Simulation summary

| Crystal | Space group | Theory | Density of states at the Fermi level [per eV per atom] |
|---|---|---|---|
| Mo5P4 | I4/m | DFT-r2SCAN | 0.36 |
| CoPdGe2 | Pmc2_1, No. 26 | DFT-r2SCAN | 0.15 |
| CoSc6Se5 | C2/m, No. 12 | DFT-r2SCAN | 0.21 |
| Y3Mg3Cu2Ga | P-62m | DFT-r2SCAN | 0.68 |
| Mn3Pt | Pmmn, No. 59 | DFT-r2SCAN | 0.31 |
| HfIrPtZn | F-43m, No. 216 | DFT-r2SCAN | 0.51 |
| ZnIn2Ga9 | P4/mmm | DFT-r2SCAN | 0.39 |
| AgGa4Al7 | P-3m1, No. 164 | DFT-r2SCAN | 0.37 |
| AuSn3As2 | Immm, No. 71 | DFT-r2SCAN | 0.43 |
| Nb2As | Pmma, No. 51 | DFT-r2SCAN | 0.43 |
| BaLaPt2Sb2 | P-3m1 | r2SCAN+rVV10 | 0.26 |
| Ag4MnSe4 | I-42m | DFT-r2SCAN | 0.21 |